First-principles data

Co5 Ru2, (0001)-oriented film, around 14 Å thick, {111} surface in the parent cubic setting, substitutional Fe on the outermost Ru sites
functional: hybrid DFT (HSE06)
near-Fermi-level density of states (DOS, window half-width ≈ 0.2 eV): 0.389 states/eV per atom
spin polarization near the Fermi level: -43.12 %
largest local spin magnetic moment μ_spin: 3.246 μB

Mn2Ga2Sn, (0001) film, about 15 Å thick (on the ordered crystal's own axes)
functional: DFT (PBEsol)
total magnetic moment per atom: 0.98 μB per atom

Ga3 V1 (No. 139), (100) slab, film 3.7 angstroms in thickness
functional: r2SCAN+SOC
E_vac − EF: 4.61 eV

ZrMoSi (Pnma), (001) surface, 12.3 Å film
functional: MS-B86bl
remark: doubtful: it includes the strain energy of another functional's geometry
γ_surf: 2.47 J m⁻²

O2 Si1 (No. 182), Cr_Si, sublattice concentration 1/12
functional: r2SCAN+rVV10
computed widest DOS gap near the Fermi level EF: 2.207 eV
computed energy gap between occupied and unoccupied states: 2.207 eV
observed: undoped O2 Si1 (hexagonal, P3121): band gap 8.9 eV (direct)

F8 La1 Pd2 (No. 12), Ag_Pd, sublattice concentration 1/6
functional: hybrid DFT (HSE06)
remark: doubtful: a missing or small moment may come from starting with too little spin, or none
near-Fermi-level density of states (DOS, window half-width ≈ 0.4 eV): 0.163 states/eV per atom

CaMnF6 (R-3), neutral Mn interstitial, 32-atom cell, from the pure elements
functional: DFT (r2SCAN)
formation energy: -2.41 eV

Cu1 Sn1 Zr1 (No. 186), (11-20) slab, film 4.4 angstroms in thickness
functional: DFT (PBEsol)
E_vac − EF: 4.29 eV

Mo1 Pt1 (No. 51), (110) slab, film 4.6 angstroms in thickness
functional: rMS-RPBEl
near-Fermi-level density of states (DOS, window half-width ≈ 0.2 eV): 0.982 states/eV per atom

Cu1 Ti3 Zn2 (No. 123)
functional: N12
near-Fermi-level density of states (DOS, window half-width ≈ 0.2 eV): 1.220 states/eV per atom

Br2 Cl4 Os1 Rb2 (No. 139), (101) slab, film 11.6 angstroms in thickness
functional: DFT (r2SCAN)
electron affinity (EA): 4.97 eV

Cu10 Sn3 (No. 176), Al_Sn, sublattice concentration 1/6
functional: DFT (PBEsol)
remark: doubtful
near-Fermi-level density of states (DOS, window half-width ≈ 0.4 eV): 0.227 states/eV per atom

Ca1 O5 V2 (No. 11), Cl_O (next to 3 V), sublattice concentration 1/20
functional: DFT (r2SCAN)
cell spin magnetic moment: 1 μB
largest local spin magnetic moment μ_spin: 1.231 μB

RhCo (I41/amd), (110) surface, 10.2 Å film
functional: DFT (PBEsol)
near-Fermi-level density of states (DOS, window half-width ≈ 0.2 eV): 1.729 states/eV per atom
spin polarization near the Fermi level: -12.11 %
largest local spin magnetic moment μ_spin: 1.954 μB

Cd1 Mg1 Se2 (No. 8)
functional: DFT (r2SCAN)
G_VRH: 16.50 GPa
VRH-averaged elastic modulus E: 44.69 GPa
Poisson's ratio νH in the Hill approximation: 0.354
aggregate compressional wave velocity VP: 4.050 km/s
transverse elastic wave velocity in the polycrystal: 1.926 km/s
Debye temperature (elastic): 213.7 K

Cu1 Ge1 Sr1 (No. 109), (110) slab, film 4.6 angstroms in thickness
functional: HSEsol
near-Fermi-level density of states (DOS, window half-width ≈ 0.2 eV): 0.302 states/eV per atom

La2Zn2In (P4/mbm), (100) surface, 14.4 Å film
functional: N12
remark: doubtful: it includes the strain energy of another functional's geometry
γ_surf: 1.04 J m⁻²

LuScCu2O2SeS (Imm2)
functional: SevenNet-0 (machine-learned potential)
mean atomic volume: 14.7 Å^3/atom

Sn2 Ta1 (No. 140), Sn_Ta^×, 24 atoms/cell
functional: optPBE-vdW
near-Fermi-level density of states (DOS, window half-width ≈ 0.4 eV): 0.572 states/eV per atom

Al5 As5 Ga1 P1 (No. 25), Al_As^× (site 5 of 5), 24 atoms/cell
functional: PBEsol+D3(BJ)
remark: doubtful: the moment doesn't fit the electron count, so bands are partly filled on this k-mesh
cell spin magnetic moment: 0.993 μB
largest local spin magnetic moment μ_spin: 0.085 μB

Sc3IrGa3 (C2/m), Sn substituting for Ga (next to 1 Ga and 3 Ir), 1 in 18
functional: DFT (PBEsol)
near-Fermi-level density of states (DOS, window half-width ≈ 0.4 eV): 0.700 states/eV per atom

Ag4 Au1 In1 (No. 156), (11-20) slab, film 7.4 angstroms in thickness
functional: DFT (r2SCAN)
near-Fermi-level density of states (DOS, window half-width ≈ 0.2 eV): 0.305 states/eV per atom

Cu1 F3 Na1 (No. 62), (100) slab, film 5.6 angstroms in thickness
functional: DFT (PBEsol)
γ_surf: 0.35 J m⁻²

Cu3 Ga2 Sc1 (No. 194), (10-10) slab, film 7.2 angstroms in thickness
functional: DFT (r2SCAN)
near-Fermi-level density of states (DOS, window half-width ≈ 0.2 eV): 0.481 states/eV per atom